According to PBEsol on HSE06 geometries, Cd$_{Sn}$ in cassiterite (SnO$_2$) (charge 0, spin 1, about D2h symmetry, nucleus: Sn with 6 O at 2.04 to 2.07 Å, 2.04 Å from the atom with the most spin, mean of 2 alike) (remark: the isotropic part lacks core polarization) has a Fermi contact term of the ¹¹⁹Sn hyperfine interaction of 101 MHz and an axial component b of the tin-119 hyperfine tensor (A∥ = A$_{iso}$ + 2b) of 0.77 MHz.
At the r²SCAN on HSE06 geometries level, Sn$_{Hf}$–Mg$_{Hf}$ in monoclinic HfO$_2$ (space group P2$_1$/c) (charge -1, spin 1/2, about C1 symmetry, nucleus: Sn with 7 O at 2.04 to 2.36 Å, part of the defect, 2.21 Å from the atom with the most spin) (remark: this charge is never the stable one; the isotropic part lacks core polarization) shows a Fermi contact term of the ¹¹⁹Sn hyperfine interaction of 133 MHz and an axial component b of the tin-119 hyperfine tensor (A∥ = A$_{iso}$ + 2b) of 4.49 MHz.